DFT results

We ran r²SCAN on a pair made of a Si monovacancy and an As substitutional on Si in 4H-silicon carbide in P6_3mc, #186 (lowest-energy configuration for each charge state) (remark: its two charges lie on unlike sites or axes; not checked against measurements) and found that its (2−/3−) level relative to the valence band maximum is 2.45 eV, its linear pressure coefficient of ε(-2/-3) − E_VBM is 8 meV/GPa and its shift per unit pressure of the (-2/-3) trap depth measured from the conduction band edge, EC − ET is -6 meV/GPa.
We ran r²SCAN on a pair made of a Pt substitutional and a Ge substitutional in silicon (total magnetic moment 0 μB for q = 0 and 1 μB for q = -1) (remark: the spin is unsure; the pair isn't bound at some charges; this method missed its lab check) and found that its (0/−) level relative to the valence band maximum is 0.73 eV and its (0/−) level's depth below the conduction band minimum is 0.05 eV.
We ran r²SCAN on one Ni interstitial in hydrogenated amorphous silicon carbide, a-SiC:H, at 42% H (average of the lowest-energy sites of the cells) (remark: not checked against measurements; the glass is a bond-switching model) and found that its (2+/0) level relative to the valence band maximum is 0.03 eV and its (0/−) level relative to the valence band maximum is 2.12 eV.
We ran HSE06 on a pair made of a N substitutional on O and a N substitutional on O in m-hafnia (4-fold Hf-coordinated O site (mean distance 2.20 Å) and 4-fold Hf-coordinated O site (mean distance 2.20 Å), total magnetic moment 0 μB for q = 0 and 1 μB for q = -1, metastable configuration for q = 0) (remark: one charge is never the lowest (negative U)) and found that its (0/−) level relative to the valence band maximum is 2.74 eV and its (0/−) level's depth below the conduction band minimum is 2.98 eV.